Calculated properties

formula, space group, theory, remark, excess enthalpy over a mechanical mixture of Fm-3m SrO and Fm-3m SrS [meV/atom]
cubic Sr4S3O, Pm-3m, LDA, doubtful: the cell and its end members may not have kept one structure, 177.3